DFT results

The (101) surface of Ca5Pd2Au (I4/mcm) (ending in half a plane of Ca over Ca and Pd) was studied in r2SCAN, where its tensile surface stress averaged over directions equals 0.8 N/m.
Within HSE06, Sc on Hf's site next to Si on Hf's site in HfZrO4 (Pc) (an ordered alloy) is found to have a binding energy (positive if they attract) (Sc_Hf(-1) + Si_Hf(+1) → Sc_Hf–Si_Hf(0)) of 0.31 eV and a binding energy (positive if they attract) (Sc_Hf(-1) + Si_Hf(0) → Sc_Hf–Si_Hf(-1)) of 0.10 eV.
Within r²SCAN+rVV10, a random alloy of ZnCdTe (Zn content 50%) (P63mc) is found to have a mean nearest neighbour distances (Zn–Te) of 2.65 Å and a mean nearest neighbour distances (Cd–Te) of 2.81 Å.
SrCaYBiO6 (P-1) was studied in r2SCAN, where its energy of formation equals -2.66 eV/atom.
Fluorine incorporated on the oxygen sublattice in Si2N2O (Cmc21) was studied in r2SCAN, where its transition level above valence band (+1/-1) equals 3.17 eV.
the ordered CuGaTe0.5S1.5 (11-1) surface (C2) (terminated by CuGaTeS over Cu, from the bulk band edges) was studied in HSE06, where its ionization energy equals 5.59 eV.
the G-phase Ti6Co16Si7 (111) surface (terminated by 3 Co over 3 Ti, 3 Co and Co) was studied in r2SCAN, where its work function equals 4.06 eV.
Within r2SCAN, the Rb2In3 (110) surface (I4/mmm) (terminated by a half layer of Rb over In, from the bulk band edges) is found to have an electron affinity of 2.28 eV.
Within r2SCAN, a neutral oxygen vacancy defect in YAl3O6 (C2/c) (Wyckoff position 8f (0.14, -0.03, 0.53), in the O-rich limit) is found to have a unrelaxed formation energy of 7.01 eV and a change of net moment of 0.0 μB.
Within r2SCAN, the SmAu2Al2 (100) surface (P4/nmm) (terminated by SmAu2Al2 over SmAu2Al2) is found to have a surface energy of 1.38 J/m2.
Zn(NO3)2·2H2O (P21/c) was studied in r²SCAN+rVV10, where its layer electron affinity equals 3.69 eV, its layer thickness between outermost nuclei equals 4.93 Å, its layer spacing in the crystal equals 5.57 Å and its shortest contact between layers equals 1.85 Å.
Within HSE06, a random alloy of CdSeTe (Te content 75%) (P63mc) is found to have a calculated band gap with spin-orbit coupling of 1.26 eV and a calculated gap bowing of 0.63 eV.